At the a tunnelling model on HSE06 with spin–orbit coupling level, a-Ti₀.₅₀Si₀.₅₀/Si contact sample 1 with interstitial P in the film (site 2, neighbors: 1 Ti, 4 Si) shows a log₁₀[ρc/(Ω cm²)] of -9.15.
At the HSE06 (VASP, free layers: 3, k points: 12, layers: 6) level, an oxygen adlayer on a Pt(111) slab strained by +1% shows an adsorption energy E_ads of O at 1/4 monolayer of -1.27 eV and a work-function change Δφ at 1/4 monolayer of 0.23 eV.
At the r²SCAN (VASP, cutoff ev: 450, mesh ang: 32) level, a Σ11(113) grain boundary in Co with substitutional S at the loose site shows a segregation energy per point defect of -0.43 eV.
At the HSE06 with spin–orbit coupling level, the gallium dopant on germanium site 15 (surrounded by 5 Ti, 2 Ge and 2 Si) in an amorphous Ti₀.₅₀(Si,Ge)0.50 contact layer on Si₀.₅Ge₀.₅ (wide sample 4) shows an impurity segregation energy from the bulk of -0.83 eV and a change in electron Schottky barrier height of -0.002 eV.
According to r2SCAN, a (314̄0) grain boundary in ruthenium doped interstitially with carbon at position 2 has a volume expansion per unit boundary area of 0.440 angstrom and a grain boundary specific resistivity of 0.831 fΩ m².
According to r²SCAN (CP2K, relaxed, cutoff ry: 1200, force limit: 0.1, spin orbit: False), the Si⁰→Si¹⁺→O diffusion step of antimony at the (001)-oriented Si/SiO₂ boundary (interface model B, entry no. 66, Si–Si = 2.44 Å, Si–O–Si = 167°) has a defect formation energy E_form, taking the atom in crystalline silicon as the reference of 1.28 eV.
According to LDA (SIESTA, on a learned potential's structure, single-ζ), the Σ17(223) Cu GB with O_i at site 1 has a grain boundary specific resistivity of 0.475 fΩ m².
According to kinetic Monte Carlo on the mean of r²SCAN and BEEF-vdW, chemisorbed O on 1 ML Pt/Ru(0001) after dosing 1 L of O₂ at 350 K has an oxygen coverage of 0.00 ML.
At the HSE06 (our DFT code, on a learned potential's structure, coarse mesh) level, a (101̄1) grain boundary in ruthenium doped interstitially with oxygen at position 2 shows a segregation energy per point defect of -1.29 eV and a grain boundary energy (GBE) of -0.95 J/m^2.
According to HSE06 (CP2K, on a learned potential's structure, mesh: 2), Pb hopping along O-Ge(for Si⁴⁺)-O at a Si(111)/SiO2 interface, model B (around 1: Si-O-Si 124° and 143°) has a defect formation energy E_form, taking the atom in crystalline silicon as the reference of 0.95 eV.
According to RPA (VASP, free layers: 2, layers: 4), oxygen on Tc(0001) at -2% strain has an adsorption energy E_ads of O at 1/4 monolayer of -3.57 eV and a differential O adsorption energy from 1/4 to 1/2 ML of -3.31 eV.
According to HSE06 with spin–orbit coupling, As for Si in plane 4 (site 4, with 4 Si as neighbours) at a contact of amorphous Ti0.50Si0.50 on Si, sample 15 has an impurity segregation energy from the bulk of -0.61 eV and a change in electron Schottky barrier height of -0.817 eV.
According to PET-MAD (a learned potential), a Σ3(111) grain boundary in W with H in hole 1 has a segregation energy per point defect of -0.96 eV, a grain boundary energy (GBE) of 1.47 J/m^2 and a volume expansion per unit boundary area of 0.406 angstrom.
According to HSE06 (VASP, unrelaxed, k points: 2), B for Si in plane 2 (site 1, with 4 Si as neighbours) at a contact of amorphous Ti0.50Si0.50 on Si, sample 23 has an impurity segregation energy from the bulk of -0.71 eV and a change in electron Schottky barrier height of 0.370 eV.
At the MP2 (PySCF) level, the insertion reaction of SiH(SiH₃) with the H₃Si–PH₂ σ bond shows an energy of the insertion transition state relative to the free reactants of -47.05 kJ/mol.
According to r²SCAN (our DFT code), O/Al/Pd/Al(111) at +2% strain has an O adsorption energy (θ = 1/2 → 1 ML) of -5.77 eV.